Simulation summary

formula; space group; theory; result
ordered K₁.₅Li₁.₅As; R3̄m; r2SCAN; "crystallographic density Dx 2.11 g/cm3; energy relative to competing phases 35 meV/atom; E_coh per atom 2.25 eV atom⁻¹"
Rb3I2; R32; rev-vdW-DF2; "crystallographic density Dx 2.83 g/cm3; DOS(EF) 0.184 per eV per atom"